Relaxed structures from a DFT study of adsorbed atomic Si on the (0001) surface of Ru (P63/mmc); unreconstructed, on the vicinal (01-19) surface with terraces 10.5 Å wide on average, between A and B steps in turn, one Si per 8.1 Å of step

They can include metastable forms, forms that only their symmetry keeps from distorting, and reference structures, such as a clean host or a free molecule. Many lattices were held, and may come from another functional.

A slab (138 Ru and 1 Si atoms), relaxed in PBEsol with the first 69 atoms held:
139
Lattice="8.0601 0 0 4.0301 21.3647 0 0 0 24.2" pbc="T T F"
Ru 2.687 12.112 5.488
Ru 5.373 12.112 5.488
Ru 8.06 12.112 5.488
Ru 1.343 1.81 5.565
Ru 4.03 1.81 5.565
Ru 6.717 1.81 5.565
Ru 4.03 14.392 5.949
Ru 6.717 14.392 5.949
Ru 9.403 14.392 5.949
Ru 2.687 4.09 6.026
Ru 5.373 4.09 6.026
Ru 8.06 4.09 6.026
Ru 5.373 16.673 6.41
Ru 8.06 16.673 6.41
Ru 10.747 16.673 6.41
Ru 1.343 6.371 6.487
Ru 4.03 6.371 6.487
Ru 6.717 6.371 6.487
Ru 2.687 8.651 6.949
Ru 5.373 8.651 6.949
Ru 8.06 8.651 6.949
Ru 4.03 18.954 6.872
Ru 6.717 18.954 6.872
Ru 9.403 18.954 6.872
Ru 5.373 21.234 7.333
Ru 8.06 21.234 7.333
Ru 10.747 21.234 7.333
Ru 4.03 10.932 7.41
Ru 6.717 10.932 7.41
Ru 9.403 10.932 7.41
Ru 2.687 2.15 7.794
Ru 5.373 2.15 7.794
Ru 8.06 2.15 7.794
Ru 2.687 13.213 7.871
Ru 5.373 13.213 7.871
Ru 8.06 13.213 7.871
Ru 1.343 4.431 8.255
Ru 4.03 4.431 8.255
Ru 6.717 4.431 8.255
Ru 4.03 15.493 8.332
Ru 6.717 15.493 8.332
Ru 9.403 15.493 8.332
Ru 2.687 6.711 8.717
Ru 5.373 6.711 8.717
Ru 8.06 6.711 8.717
Ru 5.373 17.774 8.793
Ru 8.06 17.774 8.793
Ru 10.747 17.774 8.793
Ru 4.03 8.992 9.178
Ru 6.717 8.992 9.178
Ru 9.403 8.992 9.178
Ru 4.03 20.054 9.255
Ru 6.717 20.054 9.255
Ru 9.403 20.054 9.255
Ru 2.687 11.272 9.639
Ru 5.373 11.272 9.639
Ru 8.06 11.272 9.639
Ru 1.343 0.97 9.716
Ru 4.03 0.97 9.716
Ru 6.717 0.97 9.716
Ru 4.03 13.553 10.1
Ru 6.717 13.553 10.1
Ru 9.403 13.553 10.1
Ru 2.687 3.251 10.177
Ru 5.373 3.251 10.177
Ru 8.06 3.251 10.177
Ru 5.373 15.834 10.562
Ru 8.06 15.834 10.562
Ru 10.747 15.834 10.562
Ru 1.343 5.529 10.639
Ru 4.03 5.533 10.626
Ru 6.717 5.529 10.639
Ru 4.03 18.119 11.008
Ru 6.717 18.119 11.009
Ru 9.403 18.119 11.009
Ru 2.691 7.822 11.1
Ru 5.369 7.822 11.1
Ru 8.06 7.821 11.098
Ru 6.718 10.115 11.549
Ru 9.403 10.115 11.549
Ru 5.372 20.41 11.494
Ru 8.06 20.414 11.495
Ru 10.748 20.41 11.494
Ru 4.03 10.107 11.562
Ru 2.687 1.31 11.966
Ru 5.373 1.31 11.966
Ru 8.06 1.31 11.963
Ru 2.688 12.383 12.032
Ru 5.372 12.383 12.032
Ru 8.06 12.376 12.037
Ru 1.341 3.58 12.426
Ru 4.03 3.585 12.433
Ru 6.719 3.58 12.426
Ru 4.03 14.652 12.514
Ru 6.718 14.654 12.512
Ru 9.403 14.654 12.512
Ru 2.689 5.862 12.872
Ru 5.371 5.862 12.872
Ru 8.06 5.87 12.872
Ru 5.374 16.925 12.943
Ru 8.06 16.925 12.943
Ru 10.747 16.925 12.943
Ru 4.03 8.127 13.338
Ru 6.715 8.15 13.32
Ru 9.405 8.15 13.32
Ru 4.03 19.208 13.394
Ru 6.718 19.209 13.395
Ru 9.402 19.209 13.395
Ru 2.671 10.48 13.809
Ru 5.389 10.48 13.809
Ru 1.343 0.159 13.883
Ru 4.03 0.152 13.877
Ru 6.718 0.159 13.883
Ru 8.06 10.466 13.853
Ru 4.03 12.733 14.203
Ru 6.719 12.74 14.202
Ru 9.401 12.74 14.202
Ru 2.68 2.418 14.271
Ru 5.38 2.418 14.271
Ru 8.06 2.398 14.268
Ru 1.34 4.689 14.724
Ru 4.03 4.672 14.719
Ru 6.72 4.689 14.724
Ru 5.372 14.996 14.65
Ru 8.06 14.994 14.65
Ru 10.748 14.996 14.65
Ru 4.03 17.306 15.097
Ru 6.716 17.306 15.098
Ru 9.404 17.306 15.098
Ru 2.599 6.926 15.197
Ru 5.461 6.926 15.197
Ru 8.06 7.015 15.175
Ru 5.373 19.463 15.497
Ru 8.06 19.46 15.499
Ru 10.747 19.463 15.497
Ru 6.737 9.187 15.587
Ru 9.383 9.187 15.587
Ru 4.03 9.286 15.57
Si 4.03 7.433 16.998

A slab (138 Ru and 1 Si atoms), relaxed in PBEsol with the first 69 atoms held:
139
Lattice="8.0601 0 0 4.0301 21.3647 0 0 0 24.2" pbc="T T F"
Ru 2.687 12.112 5.488
Ru 5.373 12.112 5.488
Ru 8.06 12.112 5.488
Ru 1.343 1.81 5.565
Ru 4.03 1.81 5.565
Ru 6.717 1.81 5.565
Ru 4.03 14.392 5.949
Ru 6.717 14.392 5.949
Ru 9.403 14.392 5.949
Ru 2.687 4.09 6.026
Ru 5.373 4.09 6.026
Ru 8.06 4.09 6.026
Ru 5.373 16.673 6.41
Ru 8.06 16.673 6.41
Ru 10.747 16.673 6.41
Ru 1.343 6.371 6.487
Ru 4.03 6.371 6.487
Ru 6.717 6.371 6.487
Ru 2.687 8.651 6.949
Ru 5.373 8.651 6.949
Ru 8.06 8.651 6.949
Ru 4.03 18.954 6.872
Ru 6.717 18.954 6.872
Ru 9.403 18.954 6.872
Ru 5.373 21.234 7.333
Ru 8.06 21.234 7.333
Ru 10.747 21.234 7.333
Ru 4.03 10.932 7.41
Ru 6.717 10.932 7.41
Ru 9.403 10.932 7.41
Ru 2.687 2.15 7.794
Ru 5.373 2.15 7.794
Ru 8.06 2.15 7.794
Ru 2.687 13.213 7.871
Ru 5.373 13.213 7.871
Ru 8.06 13.213 7.871
Ru 1.343 4.431 8.255
Ru 4.03 4.431 8.255
Ru 6.717 4.431 8.255
Ru 4.03 15.493 8.332
Ru 6.717 15.493 8.332
Ru 9.403 15.493 8.332
Ru 2.687 6.711 8.717
Ru 5.373 6.711 8.717
Ru 8.06 6.711 8.717
Ru 5.373 17.774 8.793
Ru 8.06 17.774 8.793
Ru 10.747 17.774 8.793
Ru 4.03 8.992 9.178
Ru 6.717 8.992 9.178
Ru 9.403 8.992 9.178
Ru 4.03 20.054 9.255
Ru 6.717 20.054 9.255
Ru 9.403 20.054 9.255
Ru 2.687 11.272 9.639
Ru 5.373 11.272 9.639
Ru 8.06 11.272 9.639
Ru 1.343 0.97 9.716
Ru 4.03 0.97 9.716
Ru 6.717 0.97 9.716
Ru 4.03 13.553 10.1
Ru 6.717 13.553 10.1
Ru 9.403 13.553 10.1
Ru 2.687 3.251 10.177
Ru 5.373 3.251 10.177
Ru 8.06 3.251 10.177
Ru 5.373 15.834 10.562
Ru 8.06 15.834 10.562
Ru 10.747 15.834 10.562
Ru 1.343 5.532 10.636
Ru 4.03 5.532 10.632
Ru 6.717 5.532 10.636
Ru 4.03 18.126 11.008
Ru 6.718 18.126 11.009
Ru 9.403 18.126 11.009
Ru 2.687 7.82 11.095
Ru 5.373 7.82 11.095
Ru 8.06 7.822 11.1
Ru 5.373 20.414 11.494
Ru 8.06 20.418 11.493
Ru 10.748 20.414 11.494
Ru 4.03 10.108 11.572
Ru 6.719 10.117 11.567
Ru 9.401 10.117 11.567
Ru 2.686 1.311 11.963
Ru 5.374 1.311 11.963
Ru 8.06 1.312 11.963
Ru 2.682 12.387 12.037
Ru 5.378 12.387 12.037
Ru 8.06 12.377 12.06
Ru 1.342 3.584 12.421
Ru 4.03 3.585 12.422
Ru 6.718 3.584 12.421
Ru 4.03 14.696 12.464
Ru 6.713 14.661 12.511
Ru 9.407 14.661 12.511
Ru 2.685 5.855 12.872
Ru 5.375 5.855 12.872
Ru 8.06 5.858 12.87
Ru 5.378 16.939 12.944
Ru 8.06 16.937 12.944
Ru 10.742 16.939 12.944
Ru 4.03 8.145 13.336
Ru 6.715 8.144 13.325
Ru 9.405 8.144 13.325
Ru 4.03 19.219 13.397
Ru 6.72 19.222 13.398
Ru 9.4 19.222 13.398
Ru 2.693 10.448 13.829
Ru 5.367 10.448 13.829
Ru 8.06 10.461 13.845
Ru 1.344 0.166 13.881
Ru 4.03 0.162 13.876
Ru 6.716 0.166 13.881
Ru 4.03 12.812 14.22
Ru 6.739 12.755 14.215
Ru 9.381 12.755 14.215
Ru 2.683 2.426 14.267
Ru 5.378 2.426 14.267
Ru 8.06 2.422 14.271
Ru 5.382 15.025 14.641
Ru 8.06 15.004 14.647
Ru 10.738 15.025 14.641
Ru 1.338 4.677 14.725
Ru 4.03 4.685 14.719
Ru 6.722 4.677 14.725
Ru 4.03 17.325 15.096
Ru 6.717 17.323 15.1
Ru 9.403 17.323 15.1
Ru 2.649 6.96 15.159
Ru 5.412 6.96 15.159
Ru 8.06 7.02 15.164
Ru 5.374 19.479 15.499
Ru 8.06 19.477 15.504
Ru 10.747 19.479 15.499
Ru 6.732 9.146 15.604
Ru 9.389 9.146 15.604
Ru 4.03 9.003 15.704
Si 4.03 11.277 15.901

A slab (138 Ru and 1 Si atoms), relaxed in PBEsol with the first 69 atoms held:
139
Lattice="8.0601 0 0 4.0301 21.3647 0 0 0 24.2" pbc="T T F"
Ru 2.687 12.112 5.488
Ru 5.373 12.112 5.488
Ru 8.06 12.112 5.488
Ru 1.343 1.81 5.565
Ru 4.03 1.81 5.565
Ru 6.717 1.81 5.565
Ru 4.03 14.392 5.949
Ru 6.717 14.392 5.949
Ru 9.403 14.392 5.949
Ru 2.687 4.09 6.026
Ru 5.373 4.09 6.026
Ru 8.06 4.09 6.026
Ru 5.373 16.673 6.41
Ru 8.06 16.673 6.41
Ru 10.747 16.673 6.41
Ru 1.343 6.371 6.487
Ru 4.03 6.371 6.487
Ru 6.717 6.371 6.487
Ru 2.687 8.651 6.949
Ru 5.373 8.651 6.949
Ru 8.06 8.651 6.949
Ru 4.03 18.954 6.872
Ru 6.717 18.954 6.872
Ru 9.403 18.954 6.872
Ru 5.373 21.234 7.333
Ru 8.06 21.234 7.333
Ru 10.747 21.234 7.333
Ru 4.03 10.932 7.41
Ru 6.717 10.932 7.41
Ru 9.403 10.932 7.41
Ru 2.687 2.15 7.794
Ru 5.373 2.15 7.794
Ru 8.06 2.15 7.794
Ru 2.687 13.213 7.871
Ru 5.373 13.213 7.871
Ru 8.06 13.213 7.871
Ru 1.343 4.431 8.255
Ru 4.03 4.431 8.255
Ru 6.717 4.431 8.255
Ru 4.03 15.493 8.332
Ru 6.717 15.493 8.332
Ru 9.403 15.493 8.332
Ru 2.687 6.711 8.717
Ru 5.373 6.711 8.717
Ru 8.06 6.711 8.717
Ru 5.373 17.774 8.793
Ru 8.06 17.774 8.793
Ru 10.747 17.774 8.793
Ru 4.03 8.992 9.178
Ru 6.717 8.992 9.178
Ru 9.403 8.992 9.178
Ru 4.03 20.054 9.255
Ru 6.717 20.054 9.255
Ru 9.403 20.054 9.255
Ru 2.687 11.272 9.639
Ru 5.373 11.272 9.639
Ru 8.06 11.272 9.639
Ru 1.343 0.97 9.716
Ru 4.03 0.97 9.716
Ru 6.717 0.97 9.716
Ru 4.03 13.553 10.1
Ru 6.717 13.553 10.1
Ru 9.403 13.553 10.1
Ru 2.687 3.251 10.177
Ru 5.373 3.251 10.177
Ru 8.06 3.251 10.177
Ru 5.373 15.834 10.562
Ru 8.06 15.834 10.562
Ru 10.747 15.834 10.562
Ru 1.343 5.529 10.633
Ru 4.031 5.529 10.633
Ru 6.717 5.53 10.637
Ru 4.03 18.119 11.01
Ru 6.717 18.122 11.009
Ru 9.404 18.119 11.01
Ru 2.687 7.821 11.101
Ru 5.374 7.822 11.09
Ru 8.06 7.822 11.09
Ru 5.375 20.413 11.494
Ru 8.058 20.413 11.494
Ru 10.747 20.412 11.495
Ru 4.03 10.113 11.57
Ru 6.717 10.114 11.557
Ru 9.403 10.113 11.57
Ru 2.687 1.309 11.967
Ru 5.373 1.311 11.965
Ru 8.06 1.311 11.965
Ru 2.687 12.385 12.035
Ru 5.37 12.382 12.041
Ru 8.063 12.382 12.041
Ru 1.34 3.584 12.429
Ru 4.033 3.584 12.429
Ru 6.717 3.582 12.428
Ru 4.03 14.652 12.516
Ru 6.717 14.658 12.511
Ru 9.403 14.652 12.516
Ru 2.687 5.862 12.856
Ru 5.371 5.86 12.876
Ru 8.062 5.86 12.876
Ru 5.373 16.928 12.943
Ru 8.06 16.928 12.943
Ru 10.747 16.928 12.946
Ru 4.026 8.137 13.31
Ru 6.717 8.137 13.309
Ru 9.407 8.137 13.31
Ru 4.031 19.213 13.396
Ru 6.717 19.211 13.399
Ru 9.402 19.213 13.396
Ru 2.687 10.467 13.82
Ru 5.372 10.479 13.809
Ru 8.061 10.479 13.809
Ru 1.342 0.16 13.88
Ru 4.031 0.16 13.88
Ru 6.717 0.157 13.882
Ru 4.032 12.738 14.208
Ru 9.401 12.738 14.208
Ru 6.717 12.753 14.208
Ru 2.687 2.423 14.269
Ru 5.373 2.42 14.272
Ru 8.061 2.42 14.272
Ru 5.374 14.996 14.65
Ru 8.06 14.996 14.65
Ru 1.335 4.69 14.722
Ru 4.038 4.69 14.722
Ru 6.717 4.691 14.723
Ru 10.747 15.002 14.653
Ru 4.03 17.311 15.1
Ru 6.717 17.305 15.097
Ru 9.403 17.311 15.1
Ru 2.687 6.966 15.193
Ru 5.39 7.001 15.155
Ru 8.044 7.001 15.155
Ru 5.374 19.462 15.5
Ru 8.06 19.462 15.5
Ru 10.747 19.465 15.498
Ru 4.056 9.179 15.622
Ru 6.717 9.182 15.557
Ru 9.378 9.179 15.622
Si 2.687 8.162 17.264

A slab (138 Ru and 1 Si atoms), relaxed in PBEsol with the first 69 atoms held:
139
Lattice="8.0601 0 0 4.0301 21.3647 0 0 0 24.2" pbc="T T F"
Ru 2.687 12.112 5.488
Ru 5.373 12.112 5.488
Ru 8.06 12.112 5.488
Ru 1.343 1.81 5.565
Ru 4.03 1.81 5.565
Ru 6.717 1.81 5.565
Ru 4.03 14.392 5.949
Ru 6.717 14.392 5.949
Ru 9.403 14.392 5.949
Ru 2.687 4.09 6.026
Ru 5.373 4.09 6.026
Ru 8.06 4.09 6.026
Ru 5.373 16.673 6.41
Ru 8.06 16.673 6.41
Ru 10.747 16.673 6.41
Ru 1.343 6.371 6.487
Ru 4.03 6.371 6.487
Ru 6.717 6.371 6.487
Ru 2.687 8.651 6.949
Ru 5.373 8.651 6.949
Ru 8.06 8.651 6.949
Ru 4.03 18.954 6.872
Ru 6.717 18.954 6.872
Ru 9.403 18.954 6.872
Ru 5.373 21.234 7.333
Ru 8.06 21.234 7.333
Ru 10.747 21.234 7.333
Ru 4.03 10.932 7.41
Ru 6.717 10.932 7.41
Ru 9.403 10.932 7.41
Ru 2.687 2.15 7.794
Ru 5.373 2.15 7.794
Ru 8.06 2.15 7.794
Ru 2.687 13.213 7.871
Ru 5.373 13.213 7.871
Ru 8.06 13.213 7.871
Ru 1.343 4.431 8.255
Ru 4.03 4.431 8.255
Ru 6.717 4.431 8.255
Ru 4.03 15.493 8.332
Ru 6.717 15.493 8.332
Ru 9.403 15.493 8.332
Ru 2.687 6.711 8.717
Ru 5.373 6.711 8.717
Ru 8.06 6.711 8.717
Ru 5.373 17.774 8.793
Ru 8.06 17.774 8.793
Ru 10.747 17.774 8.793
Ru 4.03 8.992 9.178
Ru 6.717 8.992 9.178
Ru 9.403 8.992 9.178
Ru 4.03 20.054 9.255
Ru 6.717 20.054 9.255
Ru 9.403 20.054 9.255
Ru 2.687 11.272 9.639
Ru 5.373 11.272 9.639
Ru 8.06 11.272 9.639
Ru 1.343 0.97 9.716
Ru 4.03 0.97 9.716
Ru 6.717 0.97 9.716
Ru 4.03 13.553 10.1
Ru 6.717 13.553 10.1
Ru 9.403 13.553 10.1
Ru 2.687 3.251 10.177
Ru 5.373 3.251 10.177
Ru 8.06 3.251 10.177
Ru 5.373 15.834 10.562
Ru 8.06 15.834 10.562
Ru 10.747 15.834 10.562
Ru 1.343 5.531 10.636
Ru 4.03 5.531 10.636
Ru 6.717 5.531 10.636
Ru 4.025 18.119 10.995
Ru 6.722 18.119 10.995
Ru 9.403 18.131 11.016
Ru 2.686 7.82 11.093
Ru 5.373 7.821 11.091
Ru 8.061 7.82 11.093
Ru 5.373 20.417 11.495
Ru 8.064 20.407 11.507
Ru 10.743 20.407 11.507
Ru 4.029 10.112 11.557
Ru 6.718 10.112 11.557
Ru 9.403 10.115 11.558
Ru 2.688 1.311 11.964
Ru 5.373 1.312 11.953
Ru 8.058 1.311 11.964
Ru 2.687 12.378 12.036
Ru 5.373 12.377 12.037
Ru 8.06 12.378 12.036
Ru 1.343 3.588 12.424
Ru 4.029 3.586 12.425
Ru 6.718 3.586 12.425
Ru 4.034 14.649 12.511
Ru 6.713 14.649 12.511
Ru 9.403 14.658 12.508
Ru 2.686 5.863 12.875
Ru 5.373 5.865 12.876
Ru 8.061 5.863 12.875
Ru 8.059 16.934 12.944
Ru 10.748 16.934 12.944
Ru 5.373 16.921 12.959
Ru 4.031 8.138 13.319
Ru 6.716 8.138 13.319
Ru 9.403 8.138 13.322
Ru 4.047 19.203 13.372
Ru 6.7 19.203 13.372
Ru 9.403 19.204 13.428
Ru 2.684 10.465 13.824
Ru 5.373 10.463 13.823
Ru 8.062 10.465 13.824
Ru 1.343 0.153 13.874
Ru 4.03 0.186 13.9
Ru 6.717 0.186 13.9
Ru 4.034 12.717 14.201
Ru 6.713 12.717 14.201
Ru 9.403 12.735 14.198
Ru 2.688 2.429 14.27
Ru 5.373 2.427 14.275
Ru 8.059 2.429 14.27
Ru 5.373 14.999 14.646
Ru 1.343 4.696 14.727
Ru 4.029 4.694 14.724
Ru 6.717 4.694 14.724
Ru 8.062 14.994 14.654
Ru 10.745 14.994 14.654
Ru 9.403 17.172 15.114
Ru 4.047 17.286 15.089
Ru 6.7 17.286 15.089
Ru 2.687 7.008 15.162
Ru 5.373 7.01 15.16
Ru 8.06 7.008 15.162
Ru 5.373 19.432 15.506
Ru 7.957 19.617 15.518
Ru 10.85 19.617 15.518
Ru 4.029 9.167 15.582
Ru 6.717 9.167 15.582
Ru 9.403 9.168 15.585
Si 9.403 18.506 17.009

A slab (138 Ru and 1 Si atoms), relaxed in PBEsol with the first 69 atoms held:
139
Lattice="8.0601 0 0 4.0301 21.3647 0 0 0 24.2" pbc="T T F"
Ru 2.687 12.112 5.488
Ru 5.373 12.112 5.488
Ru 8.06 12.112 5.488
Ru 1.343 1.81 5.565
Ru 4.03 1.81 5.565
Ru 6.717 1.81 5.565
Ru 4.03 14.392 5.949
Ru 6.717 14.392 5.949
Ru 9.403 14.392 5.949
Ru 2.687 4.09 6.026
Ru 5.373 4.09 6.026
Ru 8.06 4.09 6.026
Ru 5.373 16.673 6.41
Ru 8.06 16.673 6.41
Ru 10.747 16.673 6.41
Ru 1.343 6.371 6.487
Ru 4.03 6.371 6.487
Ru 6.717 6.371 6.487
Ru 2.687 8.651 6.949
Ru 5.373 8.651 6.949
Ru 8.06 8.651 6.949
Ru 4.03 18.954 6.872
Ru 6.717 18.954 6.872
Ru 9.403 18.954 6.872
Ru 5.373 21.234 7.333
Ru 8.06 21.234 7.333
Ru 10.747 21.234 7.333
Ru 4.03 10.932 7.41
Ru 6.717 10.932 7.41
Ru 9.403 10.932 7.41
Ru 2.687 2.15 7.794
Ru 5.373 2.15 7.794
Ru 8.06 2.15 7.794
Ru 2.687 13.213 7.871
Ru 5.373 13.213 7.871
Ru 8.06 13.213 7.871
Ru 1.343 4.431 8.255
Ru 4.03 4.431 8.255
Ru 6.717 4.431 8.255
Ru 4.03 15.493 8.332
Ru 6.717 15.493 8.332
Ru 9.403 15.493 8.332
Ru 2.687 6.711 8.717
Ru 5.373 6.711 8.717
Ru 8.06 6.711 8.717
Ru 5.373 17.774 8.793
Ru 8.06 17.774 8.793
Ru 10.747 17.774 8.793
Ru 4.03 8.992 9.178
Ru 6.717 8.992 9.178
Ru 9.403 8.992 9.178
Ru 4.03 20.054 9.255
Ru 6.717 20.054 9.255
Ru 9.403 20.054 9.255
Ru 2.687 11.272 9.639
Ru 5.373 11.272 9.639
Ru 8.06 11.272 9.639
Ru 1.343 0.97 9.716
Ru 4.03 0.97 9.716
Ru 6.717 0.97 9.716
Ru 4.03 13.553 10.1
Ru 6.717 13.553 10.1
Ru 9.403 13.553 10.1
Ru 2.687 3.251 10.177
Ru 5.373 3.251 10.177
Ru 8.06 3.251 10.177
Ru 5.373 15.834 10.562
Ru 8.06 15.834 10.562
Ru 10.747 15.834 10.562
Ru 1.348 5.532 10.641
Ru 4.026 5.532 10.641
Ru 6.717 5.531 10.639
Ru 4.03 18.118 11.009
Ru 6.717 18.119 11.009
Ru 9.404 18.118 11.009
Ru 2.687 7.818 11.099
Ru 5.373 7.824 11.084
Ru 8.06 7.824 11.084
Ru 5.375 20.411 11.494
Ru 8.059 20.411 11.494
Ru 10.747 20.408 11.493
Ru 4.028 10.113 11.555
Ru 6.717 10.115 11.552
Ru 9.405 10.113 11.555
Ru 2.687 1.302 11.974
Ru 5.377 1.304 11.969
Ru 8.056 1.304 11.969
Ru 2.687 12.381 12.036
Ru 5.372 12.38 12.033
Ru 8.062 12.38 12.033
Ru 1.349 3.579 12.423
Ru 4.024 3.579 12.423
Ru 6.717 3.589 12.422
Ru 4.031 14.651 12.513
Ru 6.717 14.652 12.511
Ru 9.403 14.651 12.513
Ru 2.687 5.866 12.877
Ru 5.372 5.871 12.876
Ru 8.062 5.871 12.876
Ru 5.373 16.922 12.941
Ru 8.061 16.922 12.941
Ru 10.747 16.921 12.944
Ru 4.039 8.142 13.322
Ru 6.717 8.147 13.331
Ru 9.394 8.142 13.322
Ru 4.029 19.204 13.395
Ru 6.717 19.206 13.396
Ru 9.405 19.204 13.395
Ru 2.687 10.469 13.818
Ru 5.377 10.468 13.813
Ru 8.056 10.468 13.813
Ru 6.717 0.13 13.873
Ru 1.339 0.156 13.886
Ru 4.034 0.156 13.886
Ru 4.03 12.736 14.205
Ru 6.717 12.734 14.202
Ru 9.404 12.736 14.205
Ru 2.687 2.385 14.262
Ru 5.374 2.416 14.27
Ru 8.059 2.416 14.27
Ru 5.375 14.992 14.648
Ru 8.058 14.992 14.648
Ru 6.717 4.697 14.73
Ru 10.747 14.989 14.65
Ru 1.251 4.634 14.752
Ru 4.122 4.634 14.752
Ru 4.032 17.298 15.097
Ru 6.717 17.302 15.097
Ru 9.402 17.298 15.097
Ru 5.392 7.028 15.165
Ru 8.041 7.028 15.165
Ru 2.687 7.117 15.223
Ru 10.747 19.449 15.502
Ru 5.373 19.457 15.497
Ru 8.06 19.457 15.497
Ru 4.043 9.201 15.587
Ru 6.717 9.192 15.584
Ru 9.39 9.201 15.587
Si 2.687 5.154 16.531
